Calculated properties

beta-silicon nitride, $\mathrm{Ir_{Si}}$ center, charge +1, atom: Ir with 4 N at 1.84 to 1.98 Å, part of the defect | r2SCAN ΔSCF (remark: such values missed their lab check, which had only other elements; the frozen core may make Ir's shifts too large; less sure, as charge may have moved towards the hole) | core-level Ir 4f binding-energy shift (relative to interstitial Ir at charge -3): 7.25 eV | final-state (screening) part of the Ir 4f shift (relative to interstitial Ir at charge -3): -0.24 eV
monoclinic hafnium oxide (P2$_{1}$/c, monoclinic), $\mathrm{Ir_{i}}$ center, charge +1, atom: Ir with 4 O at 2.05 to 2.06 Å and 2 Hf at 2.54 Å, part of the defect | PBEsol ΔSCF on r2SCAN geometries (remark: such values missed their lab check, which had only other elements; the frozen core may make Ir's shifts too large) | core-level Ir 4f binding-energy shift (relative to Ir on Hf's site at charge -1): -0.60 eV